We ran DFT (PBE) on Ti3HfGe4Si4 in No. 5 (remark: doubtful: it includes the strain energy of another functional's geometry) and found that its formation energy is -0.46 eV/atom.